Calculations on the (113) orthorhombic Au₂BaTe₂ surface (Fmmm) with r2SCAN+rVV10 yield a γ_surf of 0.3 J/m^2.
Calculations on the (100) cubic ordered Mg₀.₂₅Zn₀.₇₅O surface (P4̄3m) with r²SCAN yield a γ_surf of 1.9 J/m^2.
Calculations on the (110) surface of AgCu2SbSe4 (I-42m) with r²SCAN yield a γ_surf of 0.3 J/m^2.
With r²SCAN, we obtain for the (010) surface of CeTe2O6 (P21/c) a γ_surf of 0.5 J/m^2.
Calculations on the (001) orthorhombic La₃BC₂O surface (Cmcm) with r²SCAN yield a γ_surf of 0.9 J/m^2.
Calculations on the (111) orthorhombic TaZr₃N₂ surface (Cmcm) with r²SCAN yield a γ_surf of 2.4 J/m^2.
Calculations on the (011) surface of Al3TaO7 (P-1) with r²SCAN yield a γ_surf of 0.8 J/m^2.
With r²SCAN, we obtain for the (131) C49 ZrSi₂ surface a γ_surf of 1.6 J/m^2.
Calculations on the (10-14) surface of Ca2PbZrO6 (R3) with r²SCAN yield a γ_surf of 1.1 J/m^2.
Calculations on the (101̄1) trigonal NiCo₂Nb₂TiSi₃ surface (P3m1) (non-spin-polarized) with r²SCAN (remark: may be polar) yield a γ_surf of 2.5 J/m^2.
Calculations on the (111) surface of La3SnO (Pm-3m) with r2SCAN+rVV10 yield a γ_surf of 1.1 J/m^2.
With r²SCAN, we obtain for the (112̄2) hexagonal PtZrGe surface (P6̄m2) a γ_surf of 1.1 J/m^2.